DFT results

With ωB97M-V//ωB97X-D3(BJ), we obtain for the gas-phase dissociation InMe2(SiH3)⁺ → InMe2⁺ + SiH3 (remark: not checked against measurements) an E_diss at 0 K of 0.55 eV.
With ωB97M-V//ωB97X-D3(BJ), we obtain for the gas-phase dissociation ZrEtCl2⁺ → ZrEtCl + Cl⁺ (remark: not checked against measurements; a ground state's spin is unsure) an E_diss at 0 K of 11.60 eV.